Calculated properties

Compound, Space group, System, Functional, Remark, Vacuum work function [eV]
Sr2Ag, Pnma, "(001)-oriented surface, 11.1 Å thick film", rev-vdW-DF2, -, 2.51
ZrPt7Ge2, I4/mmm, "(100)-oriented surface, 8.0 Å thick film", mBEEF, -, 5.06
Ta2Nb2CN, P3m1, "(11-20)-oriented surface, 6.2 Å thick film", HISS, -, 3.27
ScTiIr, Pnma, "(010)-oriented surface, 8.6 Å thick film", r2SCAN, -, 3.88
HfTiSi, -, "(101) film, about 10 Å thick (on the ordered crystal's own axes), with V for the outermost Ti", PBEsol, -, 3.29
PdAuSn, I4mm, "(110)-oriented surface, 15.0 Å thick film", HSE12s, -, 4.70
Y2FeC2, C2/m, "(001) surface, 5.6 Å film", PBEsol, -, 2.23
Ta2ReS5Se, Cm, "atomically thin sheet, 2L", r²SCAN+rVV10, doubtful, 6.10
Ca4La, R-3m, "(11-20) surface, 3.8 Å film", r2SCAN, -, 2.86
Zr8C3N2, C2/m, "(110)-oriented surface, 16.7 Å thick film", PBEsol, -, 3.23
AuCu2Zn, Pmmm, "(110) surface, 4.4 Å film", PBEsol, doubtful, 4.80
FePd2Cu, -, "film, in (100) orientation,, approximately 8 Å in thickness, {110}-oriented with respect to the parent tetragonal axes", r2SCAN, -, 4.56
Co5Pt6Ni, Immm, "(001)-oriented surface, 16.9 Å thick film", r2SCAN, -, 5.07
Y3AsS2, P-3m1, "(11-20)-oriented surface, 5.9 Å thick film", LDA, -, 3.32
ScGeSe, P4/nmm, "(100)-oriented surface, 5.5 Å thick film", HSE06, -, 4.21
Cr3Al4, I4/mmm, "(100)-oriented surface, 7.5 Å thick film", PBEsol, doubtful, 4.02